Simulation summary

compound  space group  method  remark  formation energy [eV/atom]
MgZnSe2  R3m  LDA  -  -0.93
SnSi5N8  R-3m  PET-OMat-S (machine-learned potential)  -  -0.65
cubic V₆FePd  Pm3̄, cubic  PBE  -  -0.16
hexagonal WSTe  P6̄m2, hexagonal  PET-OMat-S (machine-learned potential)  doubtful: it includes the strain energy of another functional's geometry  -0.34